Compound  Symmetry  System  Theory  Remark  Result
monoclinic Na2HfGeO5  No. 14  -  a fit to the RPA's screening (on r2SCAN's bands)  -  inverse screening length 1.32 Å⁻¹
Ti15Ga5Sn4  Cmcm  -  r²SCAN  -  B_0 113 GPa
orthorhombic Cr2RhO6  No. 65  -  SCAN  -  enthalpy of formation -1.8 eV/atom
cubic SrLaV2O6  No. 225  -  r²SCAN  -  enthalpy of formation -3.2 eV/atom
orthorhombic YScN2  No. 33  -  r²SCAN  -  mean atomic volume 15 A^3/atom
tetragonal NdCoGe  No. 129  -  r2SCAN+rVV10  -  G-modulus 46 GPa; Young's modulus 117 GPa
ScNi4Si  Cccm  (100) surface, no spin  r²SCAN  -  workfunction 4.5 eV
tetragonal AgMg2AlTe4  No. 121  substitutional Li impurity at the Mg site  the study of a defect (r2SCAN+rVV10, against HSE06's band edges, with one trapped carrier's self-interaction removed)  -  dopant E_form (mid-gap Fermi level) -0.01 eV
orthorhombic Cu2ZnSnSe2S2  No. 42  -  r²SCAN  -  calculated E_g 0.1 eV
monoclinic Na2Mg3Zn3Be4Sc2Se14  No. 6  -  HSEsol  -  calculated E_g 2.2 eV
tetragonal IrCu17P9  No. 119  (411) surface  r²SCAN  -  surface energy per unit area 1.0 J/m^2
monoclinic CrVS3  No. 11  (10-1) surface  r²SCAN  -  IP 5.3 eV
tetragonal Fe3Te4  No. 121  -  r²SCAN  the magnetic order is undecided  magnetization M 0.6 μB/atom
orthorhombic IrSiTe  No. 61  (001) surface  r²SCAN  -  surface energy per unit area 0.8 J/m^2
double perovskite Ba2MgWO6  No. 225  -  r²SCAN  -  G-modulus 82 GPa; Young's modulus 205 GPa
cubic Sc3Cu2ZnN  No. 227  -  PBEsol  -  enthalpy of formation -0.8 eV/atom
tetragonal HfSiAs  No. 129  -  r²SCAN  -  magnetization M 0.0 μB/atom
orthorhombic Ti7C4Bi3  No. 71  -  r2SCAN+rVV10  -  enthalpy of formation -0.7 eV/atom
Be3CdPo4  I-42m  -  r²SCAN  -  calculated density 7.18 g/cm^3; energy above the convex hull of competing phases 33 meV/atom; energy of cohesion 2.80 eV/atom
WFeGe  F-43m  -  r²SCAN  -  enthalpy of formation 0.0 eV/atom
rhombohedral Zr3Ta8C7  No. 166  no spin  r²SCAN  -  mean atomic volume 14 A^3/atom
triclinic Na8Mg2In4SnGeTeSe4S11  No. 1  -  r²SCAN  -  calculated density 3.17 g/cm^3; energy above the convex hull of competing phases 46 meV/atom; energy of cohesion 3.36 eV/atom
tetragonal Sc2Mg2Pt3  No. 139  (001) surface, slab: large  r²SCAN  -  CO adsorption energy using the regularized-restored SCAN (r²SCAN) functional -1.20 eV
rhombohedral CuNiAlBr6  No. 146  -  r²SCAN  -  enthalpy of formation -0.9 eV/atom
cubic DyGaO3  No. 206  -  r²SCAN  -  B_0 167 GPa
Zr20Pd3Ge9  P63/mcm  -  r²SCAN  -  calculated density 7.30 g/cm^3; energy above the convex hull of competing phases 43 meV/atom; energy of cohesion 5.79 eV/atom; density of states at the Fermi level 0.62 per eV per atom
trigonal Ga2Ti4N3  No. 164  -  r²SCAN  -  calculated density 5.78 g/cm^3; energy above the convex hull of competing phases 69 meV/atom; energy of cohesion 5.71 eV/atom; density of states at the Fermi level 0.44 per eV per atom
monoclinic Mg13Cu15Be5  No. 8  -  r²SCAN  -  enthalpy of formation -0.1 eV/atom
Mg5Ta3N8  R-3m  -  r²SCAN  -  magnetization M 0.0 μB/atom
tetragonal LaAuAl3  No. 107  (112) surface  r²SCAN  -  surface energy per unit area 1.2 J/m^2
rhombohedral Ba2As  No. 166  -  r2SCAN+rVV10  -  calculated density 3.84 g/cm^3; energy of cohesion 3.59 eV/atom; density of states at the Fermi level 0.259 per eV per atom
Nb6O  C2/m  (110) surface  PBEsol  -  surface energy per unit area 2.5 J/m^2